Calculated properties

Q: What does transition-state theory on rev-vdW-DF2//r2SCAN+rVV10 give for the reaction SiH2Cl2(g) → SiH2Cl* + Cl* (dissociative adsorption) at the two atoms of one dimer (bare Ge and bare Ge) on Si0.75Ge0.25(001)-(2×1) with H background coverage around the reaction site, fully strained to Si (−1.0%) (2.36 nm² simulation cell) (remark: r2SCAN+rVV10 missed its lab check on barriers; one random arrangement of the alloy)?
A: The log10[k(800 °C)/s⁻¹], starting from the adsorbed state is 9.8 and the log10[k(1000 °C)/s⁻¹], starting from the adsorbed state is 10.2.

Q: What does transition-state theory on r2SCAN+rVV10 give for the reaction Si2H6(g) + H* → SiH3* + SiH4(g) (exchange with a surface group; the molecule's Si atom gives one of its own H atoms to the leaving group, and takes the surface's) at a surface Si atom on hydrogen-passivated silicon (001) 2×1 surface with one buried P atom just under the reaction site (2.36 nm² simulation cell) (remark: not checked against measurements)?
A: The log10[k(800 °C)/s⁻¹], starting from the adsorbed state is 4.0.